TiTa2 [I4/mmm], (110) facet, 9.3 Å thick by vdW-DF-C09 -> surface formation energy 2.63 J/m²